Computed values

Q: What does PBEsol against the same mixture give for hexagonal zirconium antimonide Zr₅Sb₄ (P6₃/mcm) (compare: mixture)?
A: The E(compound) − E(competing-phase mixture) in PBEsol is 40 meV/atom.